formula  method  valence offset (film less substrate) [eV]  conduction offset (film less substrate) [eV]  measured
tetragonal Sr4As2O(001)/monoclinic MgWO4(010) stack  r²SCAN+rVV10 with HSE06 band edges  3.71  0.645  -
orthorhombic LaGaO3(001)/antiperovskite Na3OCl(110) stack  r²SCAN+rVV10 with HSE06 band edges  -2.32  -0.482  -
cubic SnTe(100)/rhombohedral GeTe(11-20) stack  r²SCAN+rVV10 with HSE06 band edges  0.398  -0.0525  -
cubic CdS(100)/tetragonal Cu2ZnSnSe4(100) stack  r²SCAN+rVV10 with HSE06 band edges  -1.21  0.132  the interface of CdS with Cu2ZnSnSe4: conduction band offset = 0.6 eV (CdS's edge is the higher, spike type, approximate, interdiffused interface, depends on CdS deposition, depth-resolved UV photoemission)